{"compound": "CH2OH(a) → CH2(a) + OH(a) on the platinum (111) surface", "method": "rev-vdW-DF2", "remark": "not checked against measurements", "ΔE_rxn (species adsorbed separately) [eV]": 0.59}